Experiment gives unstrained Co2GaMn (L21, Fm-3m) an ordered moment of 3 μB (for Mn). When Heusler Co2GaMn (space group Fm-3m, #225) (+4.5% uniaxial deformation along [110]) is calculated with DFT-LDA, the near-Fermi-level density of states (DOS, window half-width ≈ 0.2 eV) is 0.666 states/eV per atom, the avg. Fermi velocity vF is 1.932 10⁵ m/s, the spin polarization around the Fermi energy is 52.14 % and the largest on-site spin moment is 2.947 μ_B.

When MoTaTe4 (space group P-6m2) (at 3 GPa) is calculated with vdW-DF-C09, the near-Fermi-level density of states (DOS, window half-width ≈ 0.2 eV) is 0.558 states/eV per atom.

We ran DFT-LDA on δ-AuSn and found that its near-Fermi-level density of states (DOS, window half-width ≈ 0.2 eV) is 0.324 states/eV per atom and its avg. Fermi velocity vF is 11.41 10⁵ m/s.

We ran DFT (PBEsol) on CuW (space group P4/mmm, #123) (under biaxial strain of -1% in the (001) plane) and found that its near-Fermi-level density of states (DOS, window half-width ≈ 0.2 eV) is 0.721 states/eV per atom, its avg. Fermi velocity vF is 5.334 10⁵ m/s, its strain energy is 2.274 meV atom⁻¹ and its ⟨σ∥⟩ (tension positive) is -2.860 GPa.

When hcp La (space group P63/mmc, #194) (under biaxial strain of +1.6% in the (0001) plane) is calculated with DFT (PBEsol), the near-Fermi-level density of states (DOS, window half-width ≈ 0.2 eV) is 1.842 states/eV per atom, the avg. Fermi velocity vF is 3.668 10⁵ m/s and the ⟨σ∥⟩ (tension positive) is 0.706 GPa.

When AsAuClTl (space group P3m1, #156) is calculated with DFT-LDA, the near-Fermi-level density of states (DOS, window half-width ≈ 0.2 eV) is 0.553 states/eV per atom and the avg. Fermi velocity vF is 3.056 10⁵ m/s.

We ran DFT (PBE) on GePbS4 (space group Cmmm, #65) and found that its near-Fermi-level density of states (DOS, window half-width ≈ 0.2 eV) is 0.455 states/eV per atom.

We ran DFT-LDA on CuLaNdO4 (space group I4mm, #107) (remark: doubtful) and found that its near-Fermi-level density of states (DOS, window half-width ≈ 0.2 eV) is 1.553 states/eV per atom.

We ran PW91 on a sheet of NbMoS4 and found that its near-Fermi-level density of states (DOS, window half-width ≈ 0.2 eV) is 0.485 states/eV per atom.

We ran MS2 on a nanosheet of NbO2 (ε_biax = +0.5% in plane) and found that its near-Fermi-level density of states (DOS, window half-width ≈ 0.2 eV) is 0.764 states/eV per atom, its strain energy is 0.950 meV atom⁻¹ and its mean normal membrane stress (tension positive) is 1.446 N/m.

We ran DFT (PBE) on SbSe (space group P63/mmc) (remark: doubtful) and found that its near-Fermi-level density of states (DOS, window half-width ≈ 0.2 eV) is 0.481 states/eV per atom and its avg. Fermi velocity vF is 7.603 10⁵ m/s.

We ran DFT (PBE) on ReS4Sn (space group P-6m2, #187) (at 1 gigapascals) and found that its near-Fermi-level density of states (DOS, window half-width ≈ 0.2 eV) is 0.397 states/eV per atom.